Simulation summary

Compound	Symmetry	Method	Result
orthorhombic AsBCrO	Pmc21	r2SCAN + SOC	μ_orb of Cr (spins ∥ c) -0.007 μ_B; m_orb(Cr) for M ∥ b -0.008 μ_B
monoclinic O6OsSrTi	C2	r2SCAN shifted to the HSE06 gap	theoretical offset of the absorption onset above the band gap 0.02 eV; 589 nm absorption coefficient due to k-conserving transitions 1.9 per μm
KCr4VSe8	P-1	DFT-r2SCAN	onset of opposite-spin states below the top of the valence band 0.36 eV; energy separation between the spin-up and spin-down conduction band minima 0.55 eV
2D heterostructure BiITe/GaS	-	r2SCAN+rVV10 with HSE06 band edges	conduction band offset Ec(BiITe) − Ec(GaS) -1.214 eV